DFT results

Calculations on C10H6B2F4N4 (C2/m) with DFT (LDA) (remark: doubtful: it includes the strain energy of another functional's geometry) yield an E_f of -0.56 eV atom⁻¹.
With WC, we obtain for cubic W3Pt (Pm-3n, No. 223) an E_f of 0.00 eV atom⁻¹.
Calculations on rhombohedral Ta4ZrTe10 (R3m, No. 160) with PET-OMAD-S (machine-learned potential) (remark: doubtful: it includes the strain energy of another functional's geometry) yield an E_f of -0.43 eV atom⁻¹.
With DFT-HSE06, we obtain for orthorhombic Cu5Fe (Cmmm, No. 65) an E_f of 0.06 eV atom⁻¹.
Calculations on MoCoGaC (P63mc) with PET-OMat-S (machine-learned potential) yield an E_f of -0.09 eV atom⁻¹.
Calculations on hexagonal CaAuP (P63/mmc, No. 194) with MACE-MPA-0 (machine-learned potential) yield an E_f of -0.89 eV atom⁻¹.
With WC, we obtain for trigonal Zn8S5Se2Te (P3m1, No. 156) (remark: doubtful: it includes the strain energy of another functional's geometry) an E_f of -0.71 eV atom⁻¹.
With PET-OMat-S (machine-learned potential), we obtain for rhombohedral InGa2BAs4 (R3m, No. 160) an E_f of -0.03 eV atom⁻¹.